[r²SCAN] Hf3S2SeTe3 (Cm): density of electronic states g(E) within roughly 0.4 eV on either side of the Fermi level = 0.134 states/eV per atom
[PBEsol+DMFT] langasite Ba₃Fe₃Si₂NbO₁₄ (remark: not the ground state): largest paramagnetic-state d-shell local moment at long times = 4.679 μ_B, highest instantaneous on-site magnetic moment of the d electrons = 4.709 μ_B
[HSE] Ag₂AsOF₅ (Imm2, #44), N substituting for O, substituted fraction x = 1/4: calculated largest energy gap near the Fermi level = 2.688 eV, calculated HOMO-LUMO gap = 2.688 eV, net spin magnetization integrated over the cell = 1 μ_B, maximum local spin moment = 0.676 μ_B
[r²SCAN] (100) ErMn₂Ge₂ surface (I4/mmm, #139), 3.9 Å thick film (remark: doubtful): E_vac − EF = 4.0 eV
[r²SCAN] TiV₂Ta₃Ge₃ (Amm2, #38): V/N = 16 Å³/atom
[GGA-PBEsol] NbW₂Mo (Fm3̄m, #225): density of electronic states g(E) within roughly 0.4 eV on either side of the Fermi level = 0.434 states/eV per atom, GH = 112.4 GPa, isotropic Young's modulus in the Voigt–Reuss–Hill (VRH) scheme = 296.8 GPa, stiffness matrix element C11 = 459.0 GPa, stiffness matrix element C12 = 183.4 GPa, stiffness matrix element C44 = 98.05 GPa
[HSE] Sn3PtS7Te (R3m), Al substituting for Sn, 1 in 6: calculated largest energy gap near the Fermi level = 0.725 eV, calculated HOMO-LUMO gap = 0.000 eV
[TM] (100) CaRu₂C₂ surface (I4/mmm, #139), 3.8 Å thick film (remark: doubtful: it includes the strain energy of another functional's geometry): surface energy γ = 1.7 J/m^2
[BEEF-vdW] α′-Ag₃In, Mn substituting for In, substituted fraction x = 1/8 (remark: doubtful: the cell isn't fully relaxed): density of electronic states g(E) within roughly 0.4 eV on either side of the Fermi level = 0.354 states/eV per atom, spin polarization near the Fermi level = -7.36 %, net spin magnetization integrated over the cell = 4.154 μ_B, maximum local spin moment = 4.104 μ_B
[vdW-DF-cx] (110) PdNiCu surface (I4mm, #107), 9.4 Å thick film: E_vac − EF = 4.8 eV
[r²SCAN] (101) CaZr₄Zn₅ surface (P4/mmm, #123), 9.9 Å thick film: density of electronic states g(E) within roughly 0.2 eV on either side of the Fermi level = 0.837 states/eV per atom
[HSE] SrLaRu₂Ge₂ (P4mm, #99), Ba substituting for La, substituted fraction x = 1/4: ΔE_sub = 0.8 eV